DFT results

Crystal	Space group	Method	Result
rubidium plutonium bromide (RbPuBr3)	Pnma, #62	r2SCAN+U	NN Pu–Br separation 3.01 Å; NN Rb–Br separation 3.37 Å
lithium superoxide	Pbca, #61	DFT-r2SCAN	average Bader charge of Li 0.91 e; average Bader charge of O -0.45 e